Computed values

| Crystal | Symmetry | Functional | Magnetic moment per atom [μB per atom] |
|---|---|---|---|
| orthorhombic CsF3FeHO | Pnma | r2SCAN | 0.00 |
| orthorhombic S4SnSr2 | Ama2 | PBE | 0.00 |
| triclinic CuF9Li7 | P1 | r2SCAN | 0.00 |
| monoclinic Fe3LiO5 | P2_1 | r2SCAN | 0.00 |
| cubic tribarium silicate (Ba3SiO5) | P-43m | HSE06 | 0.00 |
| calcite-type manganese(II) carbonate | - | r2SCAN+U | 0.00 |
| GeNb2O7 | C2/c | r2SCAN | 0.00 |
| tetragonal CaCl4Cs2 | I4/mmm | r2SCAN0 | 0.00 |
| orthorhombic KO6Pd3 | C222_1 | PBE | 0.01 |
| orthorhombic CuHgSeTeTl | Pnma | r2SCAN+rVV10 | 0.00 |
| Cs4RhO4 | I4/m | r2SCAN | 0.00 |
| Rb2MgI4 | I4/mmm | r2SCAN+rVV10 | 0.00 |